DFT results

PH3 adsorbed on bare tetragonal W2N(001), of the β-Mo2N type, coverage 0.68 per nm², intact by rev-vdW-DF2 (remark: the surface is metastable, as it has a lower form; at best metastable, as a reacted form is lower in r2SCAN+rVV10) => shortest bond from adsorbate P to surface W 2.48 Å